Calculated properties

crystal & space group & theory & lowest optical phonon at the zone centre (negative if imaginary) [cm⁻¹] \\
\hline
RbLi2AcBi2 & P-3m1 & PBEsol & 52.06 \\
CoRuSc$_4$ & I422, #97 & MACE-MPA-0 (machine-learned potential) & 64.37 \\
B4PAs2Sb & R3m & PET-MAD-S 1.6 (machine-learned potential) & 89.11 \\
YPd2Si & P63/mmc & PBEsol & 81.99 \\
MgRh$_4$Zr$_3$ & R-3m, #166 & PBEsol & 79.38 \\
MoTa$_5$ & P-3m1, #164 & PBEsol & 107.4 \\
Ra$_2$Sn & Fm-3m, #225 & PBEsol & 59.10 \\
PdPtScZn & I-4m2, #119 & PET-OMAD-S (machine-learned potential) & 114.4 \\
Ag$_2$GeMgS$_4$ & I-4, #82 & PET-OMat-S (machine-learned potential) & 32.01 \\
CoZnZr & P-62m, #189 & PBEsol & 111.4 \\
InPd$_4$Sc$_2$Y & R-3m, #166 & PBEsol & 60.49 \\
CaCu2P2 & P4/nmm & MACE-MPA-0 (machine-learned potential) & 52.86 \\
CdSe$_2$TeZn$_2$ & P3m1, #156 & Stillinger-Weber (force field) & 53.44 \\
MoNiTi$_2$ & P4/mmm, #123 & EAM (force field) & 151.3 \\
ordered TiW$_{0.5}$Mo$_{0.5}$C$_2$ & C2/m, #12 & PBEsol & 133.9 \\
LaN$_2$V & P3$_1$21, #152 & PBEsol & 106.0 \\
Sc$_3$SeSi & P2$_1$/m, #11 & PBEsol & 78.62 \\
SrCoTeO5 & C2/c & PBEsol & 18.19 \\
Al$_4$Co$_2$Ni & R3m, #160 & SevenNet-l3i5 (machine-learned potential) & 65.12 \\
Ni$_7$Si$_3$ & C2/m, #12 & PET-OMat-S (machine-learned potential) & 103.5 \\
AuHf$_4$Ir & P4/mmm, #123 & SevenNet-0 (machine-learned potential) & 42.17 \\
CuIn$_2$Pd$_8$ & C2/m, #12 & PBEsol & 77.79 \\
BiLa$_2$S & R-3m, #166 & PBEsol & 95.84 \\
AsMgPSn & Cc, #9 & PBEsol & 65.45 \\